{"formula": "GaInCa₆O₂", "sg": "No. 225", "xc": "r2SCAN", "remark": "doubtful: the cell and its end members may not have kept one structure", "alloy formation enthalpy from the Pm-3m parent compounds Ca₃InO and Ca₃GaO [meV/atom]": 2.677}